MS-PBEl predicts that Te on the As site in Fr₃Cu₃As₂ (R-3m) (1 in 8) has a calculated max. energy gap near EF of 1.160 eV and a calculated HOMO-LUMO energy gap ΔEHL of 0.000 eV.
HISS gives a (0 1 0)-oriented MnSbSe₂Br surface (Pnma) (7.9 Å film) (remark: not the ground state) an ionization potential (IP) of 6.48 eV.
HSE06 hybrid DFT gives Sn on the Sb site (site 3 of 4) in In₅GaSb₆ (Pmm2) (1 in 12) a calculated HOMO-LUMO energy gap ΔEHL of 0.000 eV.
r²SCAN+SOC gives a (1 0 0)-oriented VPt₂Pd₆ surface (Fmmm) (3.8 Å film) (remark: doubtful: it includes the strain energy of another functional's geometry) a surface energy per unit area of 1.87 J/m2.
PET-OMat-S (machine-learned potential) gives the (110) surface of Cs2RbGaF6 (Fm-3m) (6.5 Å film) a surface energy per unit area of 0.28 J/m2.
BEEF-vdW predicts that B on the Al site in pseudobrookite-type aluminum titanate (1 in 12) (remark: doubtful: it includes the strain energy of another functional's geometry) has a ΔE_sub of 2.88 eV.
vdW-DF-C09 gives a (1 0 0)-oriented Cu₂P surface (P4/nmm) (10.9 Å film) a density of states within about 0.2 eV of the Fermi energy of 0.346 states/eV per atom.
HSE06@PBE gives a (1 0 0)-oriented cadmium selenate surface (Pmn2₁) (9.9 Å film) a calculated direct band gap of 4.304 eV.
HSE06 hybrid DFT gives Hf on the Nb site (next to 12 Al) in Ti₃Nb₃Al₁₀ (Cmmm) (1 in 6) a ΔE_sub of 0.00 eV.
PET-OMat-S (machine-learned potential) gives a neutral Mg vacancy defect in Mg₃Y (Pm-3m) (32-atom cell, Y-rich) an E_form of 1.21 eV.
DFT (PBEsol) predicts that a (1 1 0)-oriented Cs₂LuAgF₆ surface (Fm-3m) (12.9 Å film) has an ionization potential (IP) of 5.83 eV.
DFT-LDA predicts that ruthenium dioxide (P4₂/mnm) has a density of states within about 0.4 eV of the Fermi energy of 0.674 states/eV per atom.
rVV10 predicts that a sheet of RhGaSe3 (P21/m) (3 layers) has a conduction band minimum below the vacuum level of 4.94 eV.
HISS predicts that the (0001) surface of Co (P6/mmm) (10.4 Å film) (remark: doubtful: it includes the strain energy of another functional's geometry) has a surface energy per unit area of -0.20 J/m2. Measurements on Co (Fm-3m) find a mean surface energy of 2.282 J/m² (high temperature, near melting point).
HSE06+D3(BJ) predicts that Br on the Se site (next to 1 Hf and 2 Sn) in Hf₂ZrSn₂Se₁₀ (P-1) (1 in 20) (remark: doubtful: it includes the strain energy of another functional's geometry) has a ΔE_sub of -0.82 eV.
BEEF-vdW gives a (10-11)-oriented Sc₄Pt₂Ag surface (R-3m) (3.9 Å film) (remark: doubtful: it includes the strain energy of another functional's geometry) a surface energy per unit area of 1.24 J/m2.